rSCAN gives TaWCo₆ intermetallic (space group P4/mmm) (+1.6% biaxial strain in (001), no Poisson relaxation) a mean density of states in a window of roughly ±0.2 eV centred on E_F of 0.876 states/eV per atom.